Q: What does rSCAN give for Sc3RbCu2O6 (C2/m) (remark: doubtful: it includes the strain energy of another functional's geometry)?
A: The E_mix (ref. ScCuO2 and ScRbO2, both R-3m) is 140.4 meV/atom.

Q: What does HSE06 give for Nb3Ni2 (I4/mmm, #139)?
A: The calculated band gap Eg is 0.0 eV.

Q: What does r2SCAN give for Ba2RhTaO6 (Fm-3m, #225) (remark: without LO-TO splitting)?
A: The maximum zone-center phonon frequency (no LO-TO splitting) is 805 cm⁻¹.

Q: What does PBEsol give for CsAgHfF6 (P312)?
A: The average volume per atom is 22 Å3/atom.